With DFT (r2SCAN), we obtain for a (11$\bar{4}$)-oriented ordered Cd$_{0.5}$Zn$_{0.5}$Sb surface [P2$_1$/m, #11] a work function of 4.80 eV.
Calculations on Mn$_2$Rh$_2$S$_5$ [P$\bar{4}$m2, #115] with r2SCAN+rVV10 yield an energy of formation of -0.80 eV/atom.
Calculations on Ni11Ir [P4/mmm] with DFT (r2SCAN) yield a shear modulus of 110 GPa and a Young's modulus of 285 GPa.
With DFT (r2SCAN), we obtain for RuAl$_2$Si [P4$_2$/mnm, #136] a density of 4.54 g/cm³, an energy above competing phases of 219 meV/atom, a cohesive energy of 4.89 eV/atom and a states at Fermi level of 0.49 per eV per atom.